Simulation summary

Within DFT-HSE06, HgIn₄As₄Se (space group No. 160) (remark: doubtful: it includes the strain energy of another functional's geometry) is found to have a formation energy of -0.37 eV per atom. MgCd₅Y₈Ag₂ (space group No. 139) was studied in DFT-r2SCAN, where its formation energy equals -0.37 eV per atom. Within SevenNet-l3i5 (machine-learned potential), Nb₁₆ZrV (space group No. 12) is found to have a formation energy of 0.04 eV per atom. Within r2SCAN+rVV10, nickel monoboride (NiB) (space group No. 62) is found to have a formation energy of -0.25 eV per atom. Experiment gives NiB (orthorhombic, Cmcm) a formation enthalpy of -46.4 kJ/mol (298 K). ScAlGa₂Nb₄O₁₆ (space group No. 1) was studied in DFT-PBEsol, where its formation energy equals -2.74 eV per atom. MgLu₃Rh₃Cu₂ (space group No. 38) was studied in DFT-r2SCAN, where its formation energy equals -0.60 eV per atom. Within BLYP, NiAg₂Cu₄ (space group No. 8) (remark: doubtful: it includes the strain energy of another functional's geometry) is found to have a formation energy of 0.17 eV per atom. YMoN₃ (space group No. 11) was studied in PET-OMat-S (machine-learned potential), where its formation energy equals -1.00 eV per atom. Within rev-vdW-DF2, Y₄AgZn (space group No. 123) (remark: doubtful: it includes the strain energy of another functional's geometry) is found to have a formation energy of -0.21 eV per atom. cotunnite PbCl2 (space group Pnma) was studied in PET-OMAD-S (machine-learned potential), where its formation energy equals -1.17 eV per atom. In the lab, PbCl2 (Pnma) shows a formation enthalpy of -359.1 kJ/mol (C23, 298 K). C₃Sn₃Si₂ (space group No. 8) was studied in DFT-HSE06 (remark: doubtful: it includes the strain energy of another functional's geometry), where its formation energy equals 0.62 eV per atom. Within r2SCAN+D3(BJ)-ATM, CdZn₃Se₂Te₂ (space group No. 156) is found to have a formation energy of -0.61 eV per atom. Within vdW-DF-C09, Sr₃Pb₅O₈ (space group No. 8) (remark: doubtful: it includes the strain energy of another functional's geometry) is found to have a formation energy of -1.91 eV per atom. Within PET-OMat-S (machine-learned potential), SnGe₆Se₃S₂Te₂ (space group No. 44) is found to have a formation energy of -0.19 eV per atom. Within PET-OMAD-S (machine-learned potential), In₅GaN₆ (space group No. 8) is found to have a formation energy of -0.09 eV per atom. Within DFT (LDA), delta-FeAl₃Si₂ (space group No. 60) is found to have a formation energy of -0.35 eV per atom. Within OFR2, HfRuPdGa (space group No. 119) (remark: doubtful: it includes the strain energy of another functional's geometry) is found to have a formation energy of -0.67 eV per atom. Within PET-OMat-S (machine-learned potential), CaRhBi (space group Pnma) is found to have a formation energy of -0.54 eV per atom. Mn₂TiSe₄ (space group No. 8) was studied in r2SCAN+rVV10 (remark: doubtful: it includes the strain energy of another functional's geometry), where its formation energy equals -1.05 eV per atom. Ca2MnIr4P3 (space group P-4m2) was studied in PET-OMat-S (machine-learned potential) (remark: not the ground state), where its formation energy equals -0.74 eV per atom. Within PET-MAD-S 1.6 (machine-learned potential), BaPd3Ga4 (space group P4/mmm) is found to have a formation energy of -0.59 eV per atom. Within DFT-PBEsol, CoNi₃Cu₂ (space group No. 164) is found to have a formation energy of 0.04 eV per atom. Within MS-PBEl, MgIrZn₂ (space group No. 139) (remark: doubtful: it includes the strain energy of another functional's geometry) is found to have a formation energy of -0.27 eV per atom. Within PET-OMAD-S (machine-learned potential), Mg₁₅Rh₃CuHg₂ (space group No. 12) is found to have a formation energy of -0.21 eV per atom. Within r2SCAN+rVV10, Ag3Sc2AlO6 (space group C2/m) (remark: doubtful: it includes the strain energy of another functional's geometry) is found to have a formation energy of -2.44 eV per atom. Within DFT-HSE06, W₂Rh₉Zn (space group No. 123) is found to have a formation energy of -0.35 eV per atom. Within DFT-PBEsol, Ag₂Cu₃ (space group No. 129) is found to have a formation energy of 0.04 eV per atom. Within DFT-PBEsol, tin dioxide (SnO₂) (space group No. 194) is found to have a formation energy of -1.24 eV per atom. In experiments on SnO2 (rutile, P42/mnm), the formation enthalpy is -138.8 kcal/mol. Fe₅Ir (space group No. 123) was studied in optB88-vdW (remark: doubtful: it includes the strain energy of another functional's geometry), where its formation energy equals -0.02 eV per atom. silicon ditelluride (SiTe₂) (space group No. 92) was studied in DFT-HSE06, where its formation energy equals -0.03 eV per atom. Within rev-vdW-DF2, Rh₂Co₃Ni (space group No. 156) (remark: doubtful: it includes the strain energy of another functional's geometry) is found to have a formation energy of 0.08 eV per atom. Within DFT-PBEsol, HfIrRhSn (space group No. 119) is found to have a formation energy of -0.73 eV per atom.